{"compound": "t-Hf0.5Zr0.5O2 (space group P42/nmc) co-doped with 12.5% Al and 6.25% Ce on cation sites plus 3.12% compensating V_O per O site", "system": "stress-free, one quasi-random Hf13Zr13Al4Ce2O62 cell", "method": "DFT (PBEsol)", "remark": "not checked against measurements; the tetragonal cell is distorted, and is tetragonal only on average", "mean high-frequency relative permittivity": 5.21}
{"compound": "tetragonal (P42/nmc) Hf0.5Zr0.5O2 with Er on 6.25% of the cation sites and compensating vacancies on 1.56% of the O sites", "system": "stress-free, one quasi-random Hf15Zr15Er2O63 cell", "method": "hybrid DFT (HSE06)", "remark": "not checked against measurements", "mean high-frequency relative permittivity": 4.55}
{"compound": "P42/nmc-phase HfO2 whose cation sites are 6.25% Al and whose anion sites are 3.12% F", "system": "stress-free, one quasi-random Hf30Al2O62F2 cell", "method": "DFT (PBEsol)", "remark": "not checked against measurements; the cell is held, and may deform if free", "mean high-frequency relative permittivity": 4.99}
{"compound": "ZrO2 in the tetragonal P42/nmc structure with Al replacing 6.25% of the cations, charge-balanced by vacancies on 1.56% of the O sites", "system": "clamped to the polar phase's (111) plane at -1% biaxial strain, in its own lowest orientation, one quasi-random Zr30Al2O63 cell", "method": "r²SCAN+rVV10", "remark": "not checked against measurements", "mean high-frequency relative permittivity": 4.96}
{"compound": "tetragonal (P42/nmc) Hf0.5Zr0.5O2 with uncompensated vacancies on 6.25% of the O sites", "system": "stress-free, one quasi-random Hf16Zr16O60 cell", "method": "r²SCAN+rVV10", "remark": "not checked against measurements", "mean high-frequency relative permittivity": 5.89}
{"compound": "tetragonal (P42/nmc) HfO2 with Ba on 3.12% of the cation sites and compensating vacancies on 1.56% of the O sites", "system": "clamped to the polar phase's (001) plane at 0% biaxial strain, in its own lowest orientation, one quasi-random Hf31BaO63 cell", "method": "r²SCAN+rVV10", "remark": "not checked against measurements; the tetragonal cell is distorted, and is tetragonal only on average", "mean high-frequency relative permittivity": 4.71}
{"compound": "polar Pca2₁ phase of ZrO2 with 6.25 cat.% La and 3.12 cat.% W", "system": "stress-free, one quasi-random Zr29La2WO64 cell", "method": "r²SCAN+rVV10", "remark": "not checked against measurements", "mean high-frequency relative permittivity": 5.09}
{"compound": "monoclinic (P21/c) Hf0.5Zr0.5O2 with Nb on 12.5% of the cation sites and compensating vacancies on 3.12% of the cation sites", "system": "stress-free, one quasi-random Zr14Hf13Nb4O64 cell", "method": "DFT (r2SCAN)", "remark": "not checked against measurements", "mean high-frequency relative permittivity": 4.85}
{"compound": "monoclinic (P21/c) ZrO2 with Ge on 12.5% of the cation sites", "system": "stress-free, one quasi-random Zr28Ge4O64 cell", "method": "r²SCAN+rVV10", "remark": "not checked against measurements; the monoclinic phase is strongly distorted", "mean high-frequency relative permittivity": 4.78}
{"compound": "orthorhombic Pca2_1 ZrO2 with Al and Ga on 3.12% and 3.12% of the cation sites and compensating V_O on 1.56% of the O sites", "system": "stress-free, one quasi-random Zr30AlGaO63 cell", "method": "hybrid DFT (HSE06)", "remark": "not checked against measurements", "mean high-frequency relative permittivity": 4.60}
{"compound": "polar Pca2₁ phase of ZrO2 with 9.38 cat.% Y and 9.38 cat.% V", "system": "stress-free, one quasi-random Zr26Y3V3O64 cell", "method": "DFT (PBEsol)", "remark": "not checked against measurements; the polar phase is strongly distorted; the cell is held, and may deform if free", "mean high-frequency relative permittivity": 5.67}
{"compound": "ZrO2 in the tetragonal P42/nmc structure with Mg replacing 6.25% of the cations, charge-balanced by vacancies on 3.12% of the O sites", "system": "clamped to the polar phase's (111) plane at 0% biaxial strain, in its own lowest orientation, one quasi-random Zr30Mg2O62 cell", "method": "DFT (r2SCAN)", "remark": "not checked against measurements", "mean high-frequency relative permittivity": 4.91}
{"compound": "ZrO2 in the tetragonal P42/nmc structure with Sc replacing 6.25% of the cations, charge-balanced by vacancies on 1.56% of the O sites", "system": "stress-free, one quasi-random Zr30Sc2O63 cell", "method": "r²SCAN+rVV10", "remark": "not checked against measurements", "mean high-frequency relative permittivity": 5.07}
{"compound": "monoclinic (P21/c) ZrO2 with Yb on 18.8% of the cation sites and compensating vacancies on 4.69% of the O sites", "system": "stress-free, one quasi-random Zr26Yb6O61 cell", "method": "r²SCAN+rVV10", "remark": "not checked against measurements; the monoclinic phase is strongly distorted", "mean high-frequency relative permittivity": 4.64}
{"compound": "t-ZrO2 (space group P42/nmc) co-doped with 12.5% La and 6.25% Si on cation sites plus 3.12% compensating V_O per O site", "system": "stress-free, one quasi-random Zr26La4Si2O62 cell", "method": "DFT (PBEsol)", "remark": "not checked against measurements; the tetragonal cell is distorted, and is tetragonal only on average", "mean high-frequency relative permittivity": 5.24}
{"compound": "HfO2 in the tetragonal P42/nmc structure with Zn replacing 9.38% of the cations, charge-balanced by vacancies on 4.69% of the O sites", "system": "stress-free, one quasi-random Hf29Zn3O61 cell", "method": "DFT (PBEsol)", "remark": "not checked against measurements; the tetragonal cell is distorted, and is tetragonal only on average", "mean high-frequency relative permittivity": 5.03}
{"compound": "tetragonal (P42/nmc) Hf0.5Zr0.5O2 with N on 1.56% of the anion sites and F on 1.56% of the anion sites", "system": "stress-free, one quasi-random Hf16Zr16O62NF cell", "method": "DFT (PBEsol)", "remark": "not checked against measurements", "mean high-frequency relative permittivity": 5.39}
{"compound": "monoclinic (P21/c) ZrO2 with Ca on 6.25% of the cation sites and compensating vacancies on 3.12% of the O sites", "system": "stress-free, one quasi-random Zr30Ca2O62 cell", "method": "r²SCAN+rVV10", "remark": "not checked against measurements", "mean high-frequency relative permittivity": 4.73}
{"compound": "tetragonal (P42/nmc) ZrO2 with Ge on 9.38% of the cation sites", "system": "stress-free, one quasi-random Zr29Ge3O64 cell", "method": "DFT (r2SCAN)", "remark": "not checked against measurements; the cell is held, and may deform if free", "mean high-frequency relative permittivity": 4.97}
{"compound": "HfO2 in the tetragonal P42/nmc structure with Gd replacing 6.25% of the cations, charge-balanced by vacancies on 1.56% of the O sites", "system": "clamped to the polar phase's (111) plane at -1% biaxial strain, in its own lowest orientation, one quasi-random Hf30Gd2O63 cell", "method": "DFT (PBEsol)", "remark": "not checked against measurements; the tetragonal cell is distorted, and is tetragonal only on average", "mean high-frequency relative permittivity": 5.09}
{"compound": "HfO2:Zr (Pca2₁, Zr on 50% of cation sites)", "system": "stress-free, one quasi-random Hf16Zr16O64 cell", "method": "DFT-LDA", "remark": "not checked against measurements", "mean high-frequency relative permittivity": 5.33}
{"compound": "Hf0.5Zr0.5O2 in the tetragonal P42/nmc structure with Ca replacing 3.12% of the cations, charge-balanced by vacancies on 1.56% of the O sites", "system": "clamped to the polar phase's (001) plane at -1% biaxial strain, in its own lowest orientation, one quasi-random Zr16Hf15CaO63 cell", "method": "DFT-LDA", "remark": "not checked against measurements", "mean high-frequency relative permittivity": 5.34}
{"compound": "t-phase Hf0.5Zr0.5O2 (space group P42/nmc) with 12.5 cation% Ce", "system": "stress-free, one quasi-random Hf14Zr14Ce4O64 cell", "method": "DFT (PBEsol)", "remark": "not checked against measurements", "mean high-frequency relative permittivity": 5.74}
{"compound": "ZrO2 in the tetragonal P42/nmc structure with Be replacing 3.12% of the cations, charge-balanced by vacancies on 1.56% of the O sites", "system": "clamped to the polar phase's (111) plane at +2% biaxial strain, in its own lowest orientation, one quasi-random Zr31BeO63 cell", "method": "DFT-LDA", "remark": "not checked against measurements; the tetragonal cell is distorted, and is tetragonal only on average", "mean high-frequency relative permittivity": 5.40}
{"compound": "t-phase Hf0.5Zr0.5O2 (space group P42/nmc) with 6.25 cation% Sc and 3.12 cation% W", "system": "stress-free, one quasi-random Zr15Hf14Sc2WO64 cell", "method": "DFT (r2SCAN)", "remark": "not checked against measurements", "mean high-frequency relative permittivity": 4.93}
{"compound": "monoclinic (P21/c) HfO2 with Gd on 6.25% of the cation sites and compensating vacancies on 1.56% of the O sites", "system": "stress-free, one quasi-random Hf30Gd2O63 cell", "method": "DFT (PBEsol)", "remark": "not checked against measurements", "mean high-frequency relative permittivity": 4.88}
{"compound": "C-doped monoclinic Hf0.5Zr0.5O2 (P21/c) with 3.12% of cation sites substituted", "system": "stress-free, one quasi-random Zr16Hf15CO64 cell", "method": "DFT (PBEsol)", "remark": "not checked against measurements", "mean high-frequency relative permittivity": 5.03}
{"compound": "Hf0.5Zr0.5O2 in the monoclinic P21/c phase, V substituting on 12.5% of cation sites and N on 6.25% of anion sites", "system": "stress-free, one quasi-random Hf14Zr14V4O60N4 cell", "method": "r²SCAN+rVV10", "remark": "not checked against measurements", "mean high-frequency relative permittivity": 5.10}
{"compound": "(Al, Nb) co-doped monoclinic HfO2 (P21/c) with 12.5% Al and 12.5% Nb on the cation sites", "system": "stress-free, one quasi-random Hf24Al4Nb4O64 cell", "method": "DFT-LDA", "remark": "not checked against measurements", "mean high-frequency relative permittivity": 5.11}
{"compound": "orthorhombic Pca2_1 ZrO2 with Al and Ce on 6.25% and 3.12% of the cation sites and compensating V_O on 1.56% of the O sites", "system": "stress-free, one quasi-random Zr29Al2CeO63 cell", "method": "hybrid DFT (HSE06)", "remark": "not checked against measurements", "mean high-frequency relative permittivity": 4.62}
{"compound": "t-phase ZrO2 (space group P42/nmc) with 12.5 cation% Ti", "system": "clamped to the polar phase's (001) plane at 0% biaxial strain, in its own lowest orientation, one quasi-random Zr28Ti4O64 cell", "method": "DFT (PBEsol)", "remark": "not checked against measurements; the tetragonal cell is distorted, and is tetragonal only on average", "mean high-frequency relative permittivity": 5.66}
{"compound": "HfO2 in the tetragonal P42/nmc structure with Sc replacing 6.25% of the cations, charge-balanced by vacancies on 1.56% of the O sites", "system": "clamped to the polar phase's (111) plane at +1% biaxial strain, in its own lowest orientation, one quasi-random Hf30Sc2O63 cell", "method": "DFT (r2SCAN)", "remark": "not checked against measurements; the tetragonal cell is distorted, and is tetragonal only on average", "mean high-frequency relative permittivity": 4.66}